| formula | symmetry | case | functional | remark | result |
|---|---|---|---|---|---|
| gamma-Nb₄N₃ | I4/mmm, #139 | iridium-on-niobium substitution (5-fold site), 1 in 20 | r2SCAN | - | a-axis length 4.409 Å; length of lattice vector c 8.630 Å; average distance from the dopant site to its 5 nearest neighbors 2.538 Å; ΔV/V (per-atom volumes) 0.771 % |
| ZrNi2Si2 | I4/mmm | Ti substituting for Zr, 1 in 5 | r2SCAN | - | a-axis length 3.722 Å; length of lattice vector c 9.681 Å; average distance from the dopant site to its 16 nearest neighbors 2.955 Å; ΔV/V (per-atom volumes) -1.090 % |
| Ca₂Ru₃O₈ | P1, #1 | antimony-on-ruthenium substitution (site 2 of 3), 1 in 6 | r2SCAN | - | a-axis length 5.014 Å; unit cell dimension b 6.213 Å; length of lattice vector c 6.357 Å; average distance from the dopant site to its 6 nearest neighbors 2.007 Å; ΔV/V (per-atom volumes) 1.283 % |
| MgTiCu₄In₂ | P4/mmm, #123 | hafnium-on-titanium substitution, 1 in 4 | r2SCAN | - | a-axis length 4.441 Å; length of lattice vector c 6.257 Å; average distance from the dopant site to its 8 nearest neighbors 2.727 Å; ΔV/V (per-atom volumes) 1.079 % |
| BaPd₂PAs | I4/mmm, #139 | - | r2SCAN | - | a-axis length 4.482 Å; length of lattice vector c 20.46 Å |
| InGa₄AsSb₄ | Cm, #8 | - | HSE06 | - | a-axis length 14.34 Å; unit cell dimension b 4.336 Å; length of lattice vector c 10.62 Å; ρ_calc 5.519 g/cm³; average nearest-neighbor distance 2.604 Å; conventional unit cell angle β 119.5 deg |
| SrPtGa | P-6m2, #187 | - | r2SCAN | - | a-axis length 4.313 Å; length of lattice vector c 4.522 Å |
| TaNb₅Mo₆ | C2/m, #12 | titanium-on-niobium substitution (site 3 of 3), 1 in 10 | r2SCAN | - | a-axis length 7.873 Å; unit cell dimension b 13.62 Å; length of lattice vector c 4.544 Å; average distance from the dopant site to its 8 nearest neighbors 2.786 Å; ΔV/V (per-atom volumes) -0.502 % |
| CaCu6O8 | Fm-3m | - | r2SCAN | - | a-axis length 9.149 Å |
| Sc₂RuCo | Fm-3m, #225 | manganese-on-cobalt substitution, 1 in 8 | r2SCAN | doubtful | a-axis length 6.353 Å; average distance from the dopant site to its 8 nearest neighbors 2.833 Å; ΔV/V (per-atom volumes) 2.615 % |
| Ir₃Ga₂Al | P4/mmm, #123 | - | r2SCAN | - | a-axis length 3.014 Å; length of lattice vector c 9.056 Å; ρ_calc 15.00 g/cm³; average nearest-neighbor distance 2.608 Å; shortest nearest-neighbor distance 2.599 Å |
| Cd₆S₂Se₃Te | P31m, #157 | - | HSE06 | - | a-axis length 7.505 Å; length of lattice vector c 7.063 Å; ρ_calc 5.317 g/cm³; average nearest-neighbor distance 2.615 Å; shortest nearest-neighbor distance 2.559 Å |